Calculated properties

With r²SCAN, we obtain for Ga23O27N5 (P1) an avg. Bader charge (Ga) of 1.92 e, an avg. Bader charge (O) of -1.33 e and an avg. Bader charge (N) of -1.66 e. With r²SCAN, we obtain for KEuP₃O₉ (No. 188) an average volume per atom of 15.9 Å3/atom. Calculations on Ba₂MgRh₄Sn₃ (No. 115) with r²SCAN yield a real part ε_1 of the complex permittivity for 633 nm light of -1.0 and an ε_2 at 633 nm of 15. Calculations on AgPtF₅ (No. 15) with HSE yield a calculated min. direct gap of 1.34 eV, a calculated energy gap including spin-orbit interaction of 1.41 eV and a calculated spin-orbit-corrected direct band-gap energy of 1.41 eV. Calculations on ordered RuGa₀.₅Al₀.₅ (No. 123) with r²SCAN yield a real part ε_1 of the complex permittivity for 633 nm light of -2.2 and an ε_2 at 633 nm of 3.5. With r²SCAN shifted to the HSE06 gap, we obtain for BiZnO₃ (No. 146) a n_∞ of 2.43, an optical dielectric constant of 5.93, a 589 nm refractive index of 2.93, a birefringence in the long-wavelength limit of 0.089, a birefringence at 589 nm of 0.268 and a lowest photon energy with direct absorption coefficient α_dir ≥ 1 μm⁻¹ of 2.25 eV. With r²SCAN, we obtain for Zr2Au3Ga (Fmmm) an Im ε_inter at ħω = 0.5 eV of 53, an Im ε_inter at ħω = 0.75 eV of 32, an Im ε_inter at ħω = 1 eV of 27, an Im ε_inter at ħω = 1.25 eV of 24, an Im ε_inter at ħω = 1.5 eV of 24 and an Im ε_inter at ħω = 2 eV of 23. With r²SCAN, we obtain for La₃Pd₃Au₂ (No. 189) (remark: metallic, and in good metals electrons carry most of the heat) a B/G ratio of 3.06, a longitudinal wave speed c_L of 3.56 km/s, a transverse elastic wave velocity v_t of 1.70 km/s, an average sound speed v_avg of 1.91 km/s, a characteristic Debye temperature Θ of 199 K and a minimum lattice thermal conductivity of 0.47 W m⁻¹ K⁻¹.